- Au3Ag4In2 in C2/m, (100) surface, 8.8 Å film: HSE06 theoretical electronic band gap 0.00 eV
- Ag₆SrAs₂ in No. 123, neutral Sr vacancy, supercell size: 36 atoms: r²SCAN DOS near EF (about ±0.4 eV) 0.319 states/eV per atom